Simulation summary

harmonic transition-state theory on r2SCAN+rVV10//rev-vdW-DF2 run on CH2CHC(C)O* + O* → CHCHC(C)O* + OH* step on the (10-15) surface of Ru (remark: the same calculation in rev-vdW-DF2 missed its lab check on barriers) finished: log10 of the forward rate coefficient in s⁻¹ per surface site at 200 °C, for unit coverages of the reactants = -5.1, log10 of the forward rate coefficient in s⁻¹ per surface site at 300 °C, for unit coverages of the reactants = -2.0, log10 of the forward rate coefficient in s⁻¹ per surface site at 400 °C, for unit coverages of the reactants = 0.3, log10(k_rev/s⁻¹) at 300 °C, per site at unit coverages = 1.0
harmonic transition-state theory on optB88-vdW//rev-vdW-DF2 run on MoF5* + Al* → MoF4* + AlF* step on the (110) surface of Mo (remark: the same calculation in rev-vdW-DF2 missed its lab check on barriers; only an estimate, as no saddle converged) finished: log10 of the forward rate coefficient in s⁻¹ per surface site at 200 °C, for unit coverages of the reactants = 9.1, log10 of the forward rate coefficient in s⁻¹ per surface site at 300 °C, for unit coverages of the reactants = 9.7, log10 of the forward rate coefficient in s⁻¹ per surface site at 400 °C, for unit coverages of the reactants = 10.2, log10(k_rev/s⁻¹) at 300 °C, per site at unit coverages = -2.4
harmonic transition-state theory on rev-vdW-DF2 run on SiF(CH3)2(ads) → SiFCH3(ads) + CH3(ads) on Ir(111) (remark: this method missed its lab check on barriers) finished: log10 k_fwd (s⁻¹) at 200 °C = 9.2, log10 k_fwd (s⁻¹) at 300 °C = 9.7, log10 k_fwd (s⁻¹) at 400 °C = 10.0, log10(k_rev/s⁻¹) at 300 °C, per site at unit coverages = 4.9
harmonic transition-state theory on rev-vdW-DF2 run on dissociation of adsorbed CHCHC into adsorbed CHC and CH on the Si-terminated (112) surface of tetragonal MoSi2 (remark: this method missed its lab check on barriers; a much lower path may exist) finished: log10 k_fwd (s⁻¹) at 200 °C = -11.3, log10 k_fwd (s⁻¹) at 300 °C = -7.0, log10 k_fwd (s⁻¹) at 400 °C = -4.0
harmonic transition-state theory on optB88-vdW//rev-vdW-DF2 run on the reaction Rh(cod)(Cp)* → Rh(cyclo[CH2CH2CHCHCH2CHCHCH])(Cp)* + H* on Rh(111), cod: 1,5-cyclooctadiene (remark: the same calculation in rev-vdW-DF2 missed its lab check on barriers) finished: log10 k_fwd (s⁻¹) at 200 °C = 6.3, log10 k_fwd (s⁻¹) at 300 °C = 7.5, log10 k_fwd (s⁻¹) at 400 °C = 8.4, log10 of the reactive sticking coefficient at 300 °C = 0.0
harmonic transition-state theory on RPBE//rev-vdW-DF2 run on WO2Cl2* + SiH3* → WO2Cl* + SiH3Cl* on W(110) (remark: a pose with a barely broken bond is lower) finished: log10 of the forward rate coefficient in s⁻¹ per surface site at 200 °C, for unit coverages of the reactants = 3.0, log10 of the forward rate coefficient in s⁻¹ per surface site at 300 °C, for unit coverages of the reactants = 4.8, log10 of the forward rate coefficient in s⁻¹ per surface site at 400 °C, for unit coverages of the reactants = 6.0
harmonic transition-state theory on r2SCAN+rVV10//rev-vdW-DF2 run on the reaction H2O* → OH* + H* on Ni-terminated δ-Ni2Si(100) (axes b < a < c) (remark: the same calculation in rev-vdW-DF2 missed its lab check on barriers) finished: log10 k_fwd (s⁻¹) at 200 °C = 1.7, log10 k_fwd (s⁻¹) at 300 °C = 3.5, log10 k_fwd (s⁻¹) at 400 °C = 4.7, log10(k_rev/s⁻¹) at 300 °C, per site at unit coverages = 0.9, log10 of the reactive sticking coefficient at 300 °C = -4.7
harmonic transition-state theory on optB88-vdW//rev-vdW-DF2 run on the reaction SiH3SiH2SiH2* → SiH3SiH2* + SiH2* on Si/Ti-terminated C54-TiSi2(131) (axes a < b < c) (remark: the same calculation in rev-vdW-DF2 missed its lab check on barriers; a bond is so stretched that an adsorbate may be little more than its pieces; the barrier may be too low, as DFT didn't follow the whole path) finished: log10 k_fwd (s⁻¹) at 200 °C = 6.8, log10 k_fwd (s⁻¹) at 300 °C = 8.0, log10 k_fwd (s⁻¹) at 400 °C = 8.8